Calculated properties

Compound & Space group & System & Theory & Remark & Result \\
\hline
Lu4Te3SO3 & C2 & - & HSE06 & - & calculated bandgap 1.11 eV \\
ordered In0.5Ga0.5S0.375Se0.625 & P3m1 & neutral vacancy on the gallium sublattice (next to 1 In and 3 S), 48 atoms per supercell, pure elements as reference & PET-OMat-S (machine-learned potential) & doubtful: it includes the strain energy of another functional's geometry & ΔEf 2.03 eV \\